- monoclinic zirconium(IV) oxide, defect pair of the F interstitial and substitutional Al on the Zr site: HSE (remark: Al_Zr–F_i(0) can rearrange into a lower defect; Al_Zr–F_i can rearrange into a lower defect) metastable acceptor level (0/−1) above Ev 2.33 eV, metastable acceptor level (0/−1) below Ec 2.88 eV
- hafnium(IV) silicate (HfSiO4) [I4_1/amd, No. 141], oxygen–hafnium divacancy: r²SCAN metastable donor level (+1/0) above Ev 0.36 eV, metastable acceptor level (0/−1) above Ev 0.72 eV, metastable double acceptor level (−1/−2) above Ev 0.87 eV
- monoclinic HfO2 [P21/c], interstitial H next to interstitial H: r²SCAN metastable double donor level (+2/+1) above Ev 4.24 eV, metastable donor level (+1/0) above Ev 1.01 eV, metastable acceptor level (0/−1) above Ev 4.67 eV, metastable double acceptor level (−1/−2) above Ev 3.01 eV
- corundum (aluminum(III) oxide), defect pair of substitutional Ga on the Al site and substitutional Ca on the Al site: r²SCAN (remark: some electrons of Ca_Al–Ga_Al(-3) may be the host's own) metastable triple acceptor level (−2/−3) above Ev 6.71 eV